The reaction Hf(NMe2)4 → C8H23HfN4* + H* (by C-H scission, on the surface's metal atoms; Hf(NMe2)4 = tetrakis(dimethylamido)hafnium) on bare TiN(100) (1.16 nm² cell) was studied in r2SCAN+rVV10 (remark: crowded by its periodic images), where its d$_{TS}$(C–H) of the bond cleaved in the reaction equals 1.55 Å, its lower bound on the imaginary frequency along the reaction coordinate at the transition state equals 1120 cm-1 and its zero-point vibrational energy (ZPVE) correction to the transition-state energy vs separated reactants equals -0.04 eV. Within HSE06 on r2SCAN+rVV10 geometries, layered hexagonal AlN doped with 33.3 cat% Lu, held flat (on a wurtzite-phase (0001) template at +2% epitaxial strain, single quasirandom Al$_{32}$Lu$_{16}$N$_{48}$ supercell) (remark: this method missed its lab check) is found to have a calculated VBM–CBM gap (counting any defect levels) of 2.53 eV. Within LDA, GaN (wurtzite), Lu content 16.7% of cation sites ((0001) film, -2% biaxial strain, one Ga$_{40}$Lu$_{8}$N$_{48}$ SQS, single-domain) (remark: the same calculation in r2SCAN+rVV10 missed its lab check) is found to have an effective thin-film piezoelectric coefficient d$_{33}$,f (substrate-clamped, along the surface normal) of 2.39 pm/V. Within HSE06-D3(BJ)//r2SCAN+rVV10, the etch step (*O)3SiBr + HCl(g) → (*O)3SiCl + HBr(g) (HCl replacing Br) on α-cristobalite SiO$_{2}$(101) slab terminated by 4.9 single Si–OH groups per nm² of surface (A$_{cell}$ = 1.63 nm²) (remark: r2SCAN+rVV10 missed its lab check on barriers) is found to have an E$_{act}$ (adsorbed reactants → TS) of 2.07 eV, an E$_{TS}$ (relative to separated reactants) of 1.60 eV and a reverse barrier from the adsorbed products of 1.95 eV. The initial uptake of SiH4 with no inhibitor on bare Si0.5Ge0.5(100), with buckled dimers (p(2×2)) versus amorphous SiO2 with 4.1 OH per nm² (precursor pressure at the surface 10 Pa) was studied in transition-state theory on HSE06-D3(BJ)//r2SCAN+rVV10 (no better than guessing on published processes) (remark: r2SCAN+rVV10 missed its lab check on sticking probabilities; first steps on ideal surfaces, not a film's selectivity; one patch of a glass that a learned potential made; the limits are for a further step that takes 1 s or no time; the slab has a lower form; this approach missed its lab check on selectivity), where its lower bound on log10 S at 600 °C (S being the uptake rate on bare SiGe divided by that on SiO$_{2}$) equals 6.0 and its upper limit of log10 uptake-rate selectivity for bare SiGe over SiO$_{2}$ at 600 °C equals 7.6. Within PBEsol, brookite TiO2 with 1 Be for Ti and 1 O vacancy in 8 formula units (lowest arrangement found, stress-free) (remark: the same calculation in r2SCAN+rVV10 missed its lab check; the brookite cell is partly reconstructed; these methods wrongly put other TiO2 phases below rutile; the brookite cell's phonons weren't tested) is found to have a total energy with respect to the rutile phase of -35.0 meV per formula unit. Within PBE0-D4//rev-vdW-DF2, solid Ce(C5HMe4)3 (C5HMe4 has SMILES Cc1c(C)c(C)[cH-]c1C) (molecular solid, R-3, 2 f.u. per primitive cell) (remark: the same calculation in rev-vdW-DF2 missed its lab check on differences between like compounds) is found to have a magnitude of the static lattice energy (vibrations neglected) of 126.6 kJ/mol, a solid-to-gas enthalpy change at 298 K of 122.5 kJ/mol and a dispersion component (D4) of the static energy of sublimation of 145.5 kJ/mol. Within harmonic transition-state theory on r2SCAN+rVV10//rev-vdW-DF2, the elementary step SiCl$_{2}$I* + * → SiCl$_{2}$* + I* on CoSi$_{2}$(111) with Si termination (remark: the same calculation in rev-vdW-DF2 missed its lab check on barriers) is found to have a log10(k$_{1}$/s⁻¹), forward step, T = 200 °C of 13.0, a log10(k$_{1}$/s⁻¹), forward step, T = 300 °C of 12.9, a log10(k$_{1}$/s⁻¹), forward step, T = 400 °C of 12.8 and a log10 of the site-normalized backward rate constant in s⁻¹ at unit coverages, 300 °C of 7.4. Within LDA, TiO$_{2}$ crystallized in the anatase phase (I41/amd phase, (001) film, biaxial strain of -1%) (remark: not checked against measurements) is found to have a strain energy relative to the unstrained cell of 6.1 meV per formula unit and an average biaxial stress (+ tensile, − compressive) of -2.9 GPa. Within CCSD(T)//ωB97X-D3(BJ), the polar dissociation of an isolated RhClBr$_{2}$ molecule to RhBr$_{2}$⁺ and Cl⁻ by electron impact (remark: not checked against measurements; a ground state's spin is unsure) is found to have a 0 K thermochemical threshold energy of 8.24 eV. A Si atom (bonded to 2 O at 1.67 Å, 1 B at 1.94 Å and 1 Ge at 2.42 Å; bonded to the added B; 0.5 Å into the amorphous SiO2 from the interface) at a Si dangling bond (backed by two Si and one Ge, a centre of the Pb family) with B in place of the Si (charge -1; spin moment 1 μB; 1.1 Å into the Si0.5Ge0.5 from the interface) in a stack of SiO$_{2}$ on Si$_{0.5}$Ge$_{0.5}$(001) biaxially strained to the Si lattice constant was studied in PBEsol ΔSCF on HSE06 geometries (remark: atoms' shifts narrowly missed their lab check; one small model of the interface; the alloy is an ordered stand-in; the frozen core made Si's shifts 12% too large in test molecules; includes this model's interface dipole), where its initial-state component of the Si 2p binding-energy shift, referenced to the average peak position inside the pristine Si$_{0.5}$Ge$_{0.5}$ equals 0.26 eV and its contribution of final-state effects to the silicon 2p XPS peak shift from the mean position inside the Si$_{0.5}$Ge$_{0.5}$ without the defect equals 0.72 eV. the sublimation Cu2(C10H21N2O)2(s) → Cu2(C10H21N2O)2(g) (C10H21N2O has SMILES CC(C)N=C([N-]C(C)C)OC(C)C) (ordered model of a disordered molecular solid, P21/c symmetry, primitive-cell Z = 4) was studied in r2SCAN-D4//rev-vdW-DF2 (remark: the same calculation in rev-vdW-DF2 missed its lab check on differences between like compounds), where its magnitude of the static lattice energy (vibrations neglected) equals 133.8 kJ/mol, its subl. enthalpy (298 K, ΔE$_{static}$ − 2RT approximation) equals 128.8 kJ/mol and its dispersion component (D4) of the static energy of sublimation equals 95.5 kJ/mol. a regular Si-Si bond near the interface of SiO2 on Si(001) under 1.5% biaxial tension (Si side of interface 1, 1.6 Å in, 1×O + 3×Si bonding) was studied in HSE06 (remark: one site in one model), where its total spin magnetisation in charge state 0 equals 0.00 μB and its shortest Si-Si distance across the vacancy in charge state 0 equals 2.35 Å. Within r2SCAN+rVV10, (1-ethyl-1,4-cyclohexadiene)(ethylbenzene)ruthenium adsorbed on a-WO$_{3}$ surface (4.1 OH nm⁻²) representing the native oxide of tungsten (in-plane cell area 1.46 nm²) (remark: an electron probably moves on adsorption; crowded by its periodic images; may be too low, as electrons probably enter the slab's coarsely sampled conduction band; one patch of a glass that a learned potential made; the adsorbed molecule is an ion) is found to have a shortest distance from the molecule's H to the surface's O of 2.15 Å and a Bader charge of the adsorbate of 0.64 e. Li on Mg's site in MgO (Fm-3m) (in its lowest form at each charge) was studied in HSE06 (remark: the supercell may bias an open shell's anisotropy; not checked against measurements), where its Fermi level above E$_{V}$ at which the stable charge state changes between 0 and -1, for a hydrostatic volume change of -1.5% equals 0.377 eV, its Fermi level above E$_{V}$ at which the stable charge state changes between 0 and -1, for a hydrostatic volume change of +1.5% equals 0.379 eV, its thermodynamic transition level 0/-1 above the valence band edge for -2% biaxial strain on (001), in the most stable defect orientation equals 0.331 eV, its thermodynamic transition level 0/-1 above the valence band edge for +2% biaxial strain on (001), in the most stable defect orientation equals 0.358 eV, its CTL (0/-1) from the valence band edge at -1% strain, [110] uniaxial loading, most favourable orientation equals 0.348 eV and its CTL (0/-1) from the valence band edge at +1% strain, [110] uniaxial loading, most favourable orientation equals 0.342 eV. Within r2SCAN+SOC, the lanthanum palladium oxide LaPdO₃ (#62) (crystal structure from r2SCAN, cell edges c, a, b in order of increasing length) is found to have a ballistic-limit conductance per cross-sectional area, current crossing the (111) plane of 0.411 ×10¹⁵ S/m². Within rev-vdW-DF2, Al(CH3CH(CH2)CH3)2(EtCp) adsorbed on Al-terminated RuAl(100) (remark: this method missed its lab check) is found to have a surface binding energy of the adsorbate, E$_{b}$ (negative if bound) of -1.98 eV and an E$_{f}$ [reference phases: Al(s), CH$_{4}$(g), H$_{2}$(g)] of 10.06 eV. Vacancy-mediated lithium diffusion in cubic TaC (tantalum carbide) (Fm-3m, #225) (occupying the Ta lattice site, associated with a missing Ta atom) was studied in optB86b-vdW on r2SCAN geometries (remark: not checked against measurements; the lowest pair isn't fully relaxed; activation energies built on it missed their lab check), where its activation energy for migration in three dimensions equals 4.74 eV and its maximum saddle-point energy of the dopant-moving jumps, with the lowest dopant–vacancy pair as zero equals 2.05 eV. Within transition-state theory on rev-vdW-DF2//r2SCAN+rVV10 (no better than guessing on published processes), the initial uptake of (cyclopentadienyl)tris(dimethylamido)hafnium after the inhibitor pyridine (100 Pa; a full layer wherever it stays) on bare Cu(111) versus amorphous SiO2 with 4.1 OH per nm² (precursor at 10 Pa) (remark: this method missed its lab check on sticking probabilities; first steps on ideal surfaces, not a film's selectivity; one patch of a glass that a learned potential made; the slab has a lower form; this approach missed its lab check on selectivity; uptake on Cu(111) is rough) is found to have a log10 of the uptake rate ratio of Cu(111) to SiO$_{2}$ at 150 °C of -1.6, a log10 of the uptake rate ratio of Cu(111) to SiO$_{2}$ at 250 °C of -2.5 and a log10 of the uptake rate ratio of Cu(111) to SiO$_{2}$ at 350 °C of -3.1. An O atom (neighbours Zn at 1.83 Å (which has 3 O), Ga at 1.85 Å (4 O), Zn at 1.95 Å (5 O); 3.5 Å from the defect) at an O vacancy holding one H (charge +1; as H on metal; the missing O was bonded to 1 Ga and 2 Zn; nearest metals Ga at 1.8 Å, Zn at 2.0 Å, Zn at 2.5 Å, Zn at 3.5 Å and Zn at 3.7 Å) in a-InGaZnO (In:Ga:Zn = 1:1:2) was studied in r2SCAN ΔSCF (remark: not checked against measurements; a learned potential made the glass; without the cell's charged background, about 0.2 eV higher per unit of positive charge), where its O 1s chemical shift in binding energy, referenced to the average of all O sites in the defect-free film equals -0.13 eV. Within ωB97M(2)//PBE0-D3(BJ), the gas-phase reaction GaMe3 → GaMe2 + Me (remark: not checked against measurements) is found to have a DH_298 (bond dissociation enthalpy) of 321.5 kJ/mol. Within transition-state theory on optB88-vdW//r2SCAN+rVV10, the reaction HfCp(NMe2)3 → C11H22HfN3* + H* (by C-H scission; HfCp(NMe2)3 = (cyclopentadienyl)tris(dimethylamido)hafnium) at a full inhibitor layer of benzenethiol (bound by PhSH → C6H5* + S* + ½ H2; 2.0 per nm²), less one molecule per cell, on clean W(110) (1.48 nm² periodic slab, gas held at 10 Pa) (remark: not checked against measurements; with estimated vibrations) is found to have an Arrhenius activation energy at 250 °C, relative to the adsorbed state of 0.50 eV, a log10 of the forward rate constant from the adsorbed state (s⁻¹) at 250 °C of 8.3, a log10(k_−1/s⁻¹) for the reverse step at 250 °C of 5.0 and a log10 of the reactive uptake coefficient at 250 °C of -1.9. F on O's site in amorphous Ga-Zn oxide (Ga:Zn = 2:1) (at an O site originally bonded to Ga at 1.81 Å, Ga at 1.88 Å, Zn at 1.99 Å, Fermi level at the conduction band minimum, against ½F2 and ½O2) was studied in DD-PBE0 (remark: a learned potential made the glass; not checked against measurements; one site in one model), where its E^f (q = +1) equals 0.70 eV and its E^f (q = -1) equals -0.32 eV. An O atom (bonded to 4 Zn; 3.19 Å from the defect) at an O vacancy (charge 0; the missing O was bonded to 2 Ga and 1 Zn; nearest metals Ga at 1.4 Å, Ga at 1.6 Å, Zn at 1.7 Å, Ga at 3.1 Å and Ga at 3.5 Å) in a-InGaZnO (In:Ga:Zn = 1:1:4) was studied in LAK on r2SCAN geometries (remark: such values missed their lab check; a learned potential made the glass), where its C_Q(¹⁷O) equals -2.21 MHz.